{"compound": "YTiO3", "space_group": "#194", "method": "DFT (PBE)", "formation energy [eV/atom]": -3.22}
{"compound": "Rb5NaSe3", "space_group": "#189", "method": "revPBE+D3(BJ)", "remark": "doubtful: it includes the strain energy of another functional's geometry", "formation energy [eV/atom]": -0.93}